Computed values

At the RPBE on rescaled PBEsol geometries level, the [1-11]-oriented step edge on the (110) face of RuAl (Pm-3m, No. 221) (unreconstructed, monatomic height) (remark: the same calculation in r2SCAN+rVV10 missed its lab check) shows a formation energy per unit step length extrapolated to the non-interacting step limit from terrace widths between 6.1 and 13.4 Å of 139.0 meV/Å.
According to DFT (PBEsol), the close-packed steps (A and B in turn) on the (0001) surface of Ru (P63/mmc) (unreconstructed, one layer high) (remark: the same calculation in r2SCAN+rVV10 missed its lab check; not converged with the slab's thickness or the k-mesh) has a formation energy per unit step length extrapolated to the non-interacting step limit from terrace widths between 4.7 and 14.0 Å of 227.8 meV/Å.
According to LDA on rescaled PBEsol geometries, the [-111]-oriented step edge on the (211) face of Mo (Im-3m, No. 229) (unreconstructed, monatomic height) (remark: the same calculation in r2SCAN+rVV10 missed its lab check; depends on the convention for the terraces' area, here their perpendicular projection) has a formation energy per unit step length extrapolated to the non-interacting step limit from terrace widths between 6.6 and 15.5 Å of 71.2 meV/Å.